First-principles data

a free-standing (001) film of 6 cation layers cut from non-polar orthorhombic (Pbcn) ZrO2, indexed on a 5.0 × 5.6 × 5.2 Å cell, with 2 H2O taken up on each face per 28 Å² cell
functional: HSE06 on r²SCAN+rVV10 geometries
remark: not checked against measurements; the Pbcn crystal isn't quite a minimum; it may have no barrier to the lower form; sensitive to the arrangement of H; only metastable
abs. face-to-face vacuum-level offset: 0.00 eV

rhombohedral barium titanium oxide, Cu replacing Ba (CuBa), chemical potentials referenced to the elemental phases
functional: r²SCAN with HSE06 band edges
remark: not checked against measurements
defect formation energy with EF halfway between the VBM and CBM: 6.90 eV
lowest-formation-energy charge state at midgap: 0.00 e

atomic O adsorbate/Ti5Si3(0001) (mixed Si/Ti termination)
functional: rev-vdW-DF2
remark: the program warned about an electronic state; an adsorbed atom has sunk below the surface
shortest O–Ti bond length between adsorbate and surface: 2.10 Å

isolated slab of 6 cation layers cleaved from bulk rutile TiO2 (P42/mnm) along the (100) plane, (2×2) cell, 3 H2O(ads)/54 Å² on each side
functional: r²SCAN+rVV10
remark: not checked against measurements
mean cation–anion bond length in cation layer 1 (numbered from the surface, average of the two faces): 1.923 Å
mean cation–anion bond length in cation layer 2 (numbered from the surface, average of the two faces): 1.945 Å
mean cation–anion bond length in cation layer 3 (numbered from the surface, average of the two faces): 1.950 Å

W5Si3 (pentatungsten trisilicide) (I4/mcm, No. 140)
functional: r²SCAN+rVV10//rev-vdW-DF2
remark: not checked against measurements
Gibbs free energy of formation at 200 °C (harmonic approximation): -0.176 eV atom⁻¹
Gibbs free energy of formation at 300 °C (harmonic approximation): -0.178 eV atom⁻¹
Gibbs free energy of formation at 400 °C (harmonic approximation): -0.181 eV atom⁻¹

TiSi (titanium monosilicide) (Pnma, No. 62), Ge replacing Si (GeSi)
functional: PBEsol + defect scattering theory
remark: not checked against measurements; only the initial slope, as a whole at.% may add far less
average residual resistivity per at.% over crystal directions, dilute limit: 0.851 μΩ cm per at.%

MgO (Fm-3m), Ni migration by the vacancy mechanism, path: the lowest for long-range travel, on Mg's site, paired with a vacancy of Mg, charge -2
functional: DFT (PBEsol)
remark: a rival form or path lies close; the supercell may bias an open shell's anisotropy; not checked against measurements
lowest slope of migration energy vs. tensile biaxial strain in the (001) plane among hop orientations: -143 meV/%
biaxial strain sensitivity of the activation energy for migration, (001) plane, tension positive, signed maximum over orientations: -43 meV/%
min. dE_m/dε over orientations (uniaxial stress ∥ [110], tensile ε > 0): -127 meV/%
maximum strain derivative of the migration barrier over orientations, uniaxial stress along [110] (tensile strain positive): -8 meV/%

gaseous TeH(SMe), name: hydrido(methanethiolato)tellurium
functional: B2GP-PLYP-D3(BJ)//ωB97X-D3(BJ)
remark: not checked against measurements
vertical ionization energy: 8.59 eV
IE_ad: 7.99 eV
electron affinity (adiabatic): 0.81 eV
vertical electron detachment energy of the anion: 1.67 eV

the gas-phase dissociative ionization e⁻ + Ir(acac)2 → Ir(acac)⁺ + acac + 2 e⁻, acac: acetylacetonato
functional: r²SCAN-D4//ωB97X-D3(BJ)
remark: not checked against measurements
thermodynamic threshold energy at 0 K: 12.00 eV

gas-phase reaction Ga(hfac)3 + H2O → Ga(OH)(hfac)2 + Hhfac, hfac: hexafluoroacetylacetonato
functional: transition-state theory on ωB97M-V//PBE0-D3(BJ)
remark: not checked against measurements; the saddle lies below the separated products; the barrier from the reactants' complex may be much higher
common logarithm of the pseudo-unimolecular rate constant in s⁻¹ at 200 °C with the co-reactant at 100 Pa: -5.9
common logarithm of the pseudo-unimolecular rate constant in s⁻¹ at 300 °C with the co-reactant at 100 Pa: -4.5
common logarithm of the pseudo-unimolecular rate constant in s⁻¹ at 400 °C with the co-reactant at 100 Pa: -3.5

free pair of neutral fluorine and nickel atoms, lowest-energy state found, with respect to the isolated atoms
functional: scalar-relativistic ωB97M-V
remark: not checked against measurements
E_int at R = 0.125 Å: 12020.1 eV
E_int at R = 0.15 Å: 8659.5 eV
E_int at R = 0.2 Å: 4904.4 eV
E_int at R = 0.25 Å: 3056.7 eV
E_int at R = 0.3 Å: 2052.1 eV
E_int at R = 0.35 Å: 1418.8 eV

HfO2 (polar orthorhombic, No. 29) doped with Sc and Ta on 3.12% and 3.12% of the cation sites respectively, stress-free, one SQS (Hf30ScTaO64), homogeneous switching, polar layers become spacers and spacers become polar
functional: HSE06 on r²SCAN+rVV10 geometries
calculated VBM–CBM gap (at the transition state): 5.92 eV

added calcium atom in sp²-hybridized amorphous BN, charge state 0, averaged over cells
functional: r2SCAN meta-GGA
remark: the glass is a bond-switching model
QTAIM charge of Ca at the transition state of migration: 1.50 e
M_tot at the migration TS: 0 μ_B
dNN(Ca) at the migration transition state: 2.32 Å
elastic strain energy of the glass network at the migration transition state: 2.52 eV

amorphous InGaZnO4 (cooled at 270 K/ps), In atom (with a share of the trapped electrons; neighbours O at 2.10, 2.17, 2.20 and 2.34 Å; nearest metal In at 2.80 Å; 3.9 Å from the defect) at interstitial H (charge -1; as a hydroxyl; nearest metals Zn at 2.5 Å, In at 2.7 Å, Ga at 2.9 Å, In at 3.0 Å and In at 3.0 Å)
functional: LAK ΔSCF on r²SCAN geometries
remark: not checked against measurements; a learned potential made the glass; it may ionize in a larger cell; metals trap two of the electrons, and in HSE06 such forms are almost never as stable as charge +1; without the cell's charged background, about 0.2 eV higher per unit of positive charge
In 3d core-level binding energy shift relative to the In average in the defect-free film: -0.57 eV

amorphous oxide with a metal composition of In:Ga:Zn = 3:1:1, O atom (bonded to 4 In; 3.17 Å from the defect) at an O vacancy (charge 0; the missing O was bonded to 2 In, 1 Ga and 1 Zn; nearest metals In at 1.4 Å, Ga at 1.7 Å, Zn at 2.5 Å, In at 2.5 Å and In at 3.7 Å)
functional: r2SCAN meta-GGA
remark: such values missed their lab check; a learned potential made the glass
oxygen-17 quadrupolar coupling C_Q: 5.23 MHz
electric-field-gradient (EFG) asymmetry η: 0.28

MoF6 adsorbed on Mo(110) precovered with 3.6 CH3 per nm², 1.12 nm² cell
functional: r²SCAN+rVV10//rev-vdW-DF2
remark: the same calculation in rev-vdW-DF2 missed its lab check on clean surfaces; it may split as it lands
binding energy to the surface (negative if bound): -3.61 eV
ΔE_ads relative to the clean surface (positive = weaker adsorption): -0.24 eV